trigonal Ga4B2As3Sb3 (space group P3m1), +1% biaxial strain in the (0001) plane by MACE-MPA-0 (machine-learned potential) → minimum optical phonon frequency ω_min at the Γ point (imaginary modes negative) 29.04 cm-1
cubic Cs2AgRhF6 (space group Fm-3m), on the lattice of Cs2KRhF6 by DFT (PBEsol) → minimum optical phonon frequency ω_min at the Γ point (imaginary modes negative) 57.89 cm-1, linear birefringence (e-ray index minus o-ray index) 0.000
tetragonal Ba2ZrSnN4 (space group I-4) by r2SCAN meta-GGA → minimum optical phonon frequency ω_min at the Γ point (imaginary modes negative) 96.98 cm-1, average electronic part of the relative permittivity 5.968, long-wavelength refractive index n∞ averaged over polarisation directions 2.443, linear birefringence (e-ray index minus o-ray index) -0.150
calcia, -0.8% biaxial strain in the (111) plane by DFT (PBEsol) → minimum optical phonon frequency ω_min at the Γ point (imaginary modes negative) 280.8 cm-1, average electronic part of the relative permittivity 3.861, long-wavelength refractive index n∞ averaged over polarisation directions 1.965, linear birefringence (e-ray index minus o-ray index) 0.006; vs experiment: unstrained CaO (Fm-3m): electronic permittivity = 3.28 (square of refractive index); unstrained CaO (cubic, Fm-3m): refractive index = 1.838 (at 589 nm, 298 K)
tetragonal Y4ZrCu (space group P4/mmm) by SevenNet-l3i5 (machine-learned potential) → minimum optical phonon frequency ω_min at the Γ point (imaginary modes negative) 45.39 cm-1
tetragonal tantalum phosphide (space group I41md), +1.6% biaxial strain in the (001) plane by DFT (PBEsol) → minimum optical phonon frequency ω_min at the Γ point (imaginary modes negative) 140.6 cm-1
hexagonal BaSiTeO6 (space group P-6c2) by SevenNet-l3i5 (machine-learned potential) → minimum optical phonon frequency ω_min at the Γ point (imaginary modes negative) 57.26 cm-1
rhombohedral Ba2AuN (space group R-3m) by DFT (PBEsol) → minimum optical phonon frequency ω_min at the Γ point (imaginary modes negative) 54.64 cm-1
tetragonal Ag2BiGaS4 (space group I-4) by MACE-MPA-0 (machine-learned potential) → minimum optical phonon frequency ω_min at the Γ point (imaginary modes negative) 24.80 cm-1
tetragonal ScAuAg (space group I4mm), +2% uniaxial strain along [110] by PET-MAD-S 1.6 (machine-learned potential) → minimum optical phonon frequency ω_min at the Γ point (imaginary modes negative) 96.08 cm-1
monoclinic Pb2Ge2PAs3 (space group C2), on the lattice of Cd2Ge2PAs3 by PET-OMAD-S (machine-learned potential) → minimum optical phonon frequency ω_min at the Γ point (imaginary modes negative) 28.12 cm-1
orthorhombic MnCoRhSn (space group Pmmm) by HSE06 hybrid DFT (remark: doubtful: it relaxed to a cell whose proportions differ from the given one's by over 8%) → minimum optical phonon frequency ω_min at the Γ point (imaginary modes negative) 107.4 cm-1
Ti4AsSiN2 (space group P-6m2) by PET-OMat-S (machine-learned potential) → minimum optical phonon frequency ω_min at the Γ point (imaginary modes negative) 119.9 cm-1
orthorhombic SrPdH4 (space group Immm), +4.5% shear strain between [001] and [100] by r2SCAN meta-GGA → minimum optical phonon frequency ω_min at the Γ point (imaginary modes negative) 105.6 cm-1, average electronic part of the relative permittivity 4.928, long-wavelength refractive index n∞ averaged over polarisation directions 2.220
monoclinic In2Ga5N4As3 (space group Cm) by MACE-MPA-0 (machine-learned potential) → minimum optical phonon frequency ω_min at the Γ point (imaginary modes negative) 56.19 cm-1
tetragonal Ti2NiH2 (space group I4/mmm) by HSE06 hybrid DFT (remark: doubtful: it relaxed to a cell whose proportions differ from the given one's by over 8%) → minimum optical phonon frequency ω_min at the Γ point (imaginary modes negative) 77.02 cm-1